Calculations on the band of the bend of OH bonded to Si (mixed with the motion of the slab's own bonds; one mode per cell) at the reacting site after the step O-H* + (O)2HfCl2* → (O)3HfCl* + HCl (earlier: HfCl4 binds at O-H and loses Cl as HCl, then the grafted group loses Cl as HCl to another O-H) on amorphous SiO2 surface model (OH coverage = 4.1 nm⁻²) (1.5 nm² supercell) with rev-vdW-DF2 (remark: not checked against measurements; one small patch, and a learned potential made the glass; the product may have lower forms; less sure, as it couples to atoms that were held) yield an IR intensity per cell with the field normal to the surface of 40 km/mol.